Simulation summary

Q: What does r²SCAN+rVV10 give for EuICl (space group Pnma, no. 62)?
A: The DOS effective mass md* of the conduction band is 0.32 m_0, the conduction-band effective DOS at room temperature is 4.5e+18 cm^-3, the spacing of the two lowest conduction bands in the spin channel of the CBM is 0.62 eV, the energy distance to the bottom of the conduction band of opposite spin is 0.41 eV, the E(VB) − E(VB−1) in the spin channel of the valence-band maximum is 0.00 eV and the magnitude of the VBM offset between spin channels is 2.64 eV.